Crystal & Symmetry & Theory & Remark & Electronic thermal conductivity from the Wiedemann–Franz law at 300 K [W/(m K)] & Bulk modulus divided by modulus of rigidity & Longitudinal wave velocity [km s⁻¹] & Shear-wave speed cs [km s⁻¹] & Mean sound velocity vm [km s⁻¹] & Characteristic Debye temperature Θ [K] & Minimum phonon thermal conductivity [W/(m K)] \\
\hline
AlSc6Sn & P4/mmm & DFT-r2SCAN & metallic, and in good metals electrons carry most of the heat & 7.4 & 1.66 & 5.64 & 3.26 & 3.62 & 382 & 0.85 \\
Ba2SrMg & P4/mmm & DFT-r2SCAN & metallic, and in good metals electrons carry most of the heat & 12 & 1.49 & 2.75 & 1.64 & 1.81 & 144 & 0.24 \\